{"compound": "tmm ligand loss from Ru(tmm)(CO)* to give Ru(CO)* and tmm* on Ru(10-11)", "system": "tmm: trimethylenemethane", "method": "rev-vdW-DF2", "remark": "this method missed its lab check; no saddle was found on the path", "energy of the proposed path's top above the adsorbed reactant [eV]": 0.64}
{"compound": "the reaction TaCp(CO)* → Ta(CO)* + (Cp)* on N-terminated ε-TaN(10-11)", "method": "RPBE//rev-vdW-DF2", "remark": "no saddle, and the path may rise further", "energy of the proposed path's top above the adsorbed reactant [eV]": 1.99}
{"compound": "fragmentation of surface-bound MoO(HCl)(NH)Cl3 into surface-bound MoO(NH)Cl3 and HCl on the (001) face of beta-Mo2N terminated by molybdenum and nitrogen", "method": "r²SCAN+rVV10//rev-vdW-DF2", "remark": "the same calculation in rev-vdW-DF2 missed its lab check; may include the slab's own magnetism; no saddle, as the path falls straight to the products", "energy of the proposed path's top above the adsorbed reactant [eV]": 0.15}
{"compound": "the reaction AlH3(N(CH3)3)* → AlH3* + N(CH3)3* on Ni(111)", "method": "optB88-vdW//rev-vdW-DF2", "remark": "the same calculation in rev-vdW-DF2 missed its lab check; it probably has a faster way to split; no saddle, and the path may rise further", "energy of the proposed path's top above the adsorbed reactant [eV]": 1.57, "energy of the proposed path's top relative to the gas-phase reactant [eV]": -1.22}